Calculated properties

With r²SCAN, we obtain for a silver interstitial defect (Ag_i) in monoclinic HfO2 (space group P21/c) (ground-state configuration along the migration path) (remark: a rival form or path lies close; not checked against measurements) a charge-state +2 relaxation volume, Fermi level pinned to the valence band edge of 11.7 Å3 and a defect relaxation volume in charge state +2 at EF = E_CBM of 13.5 Å3.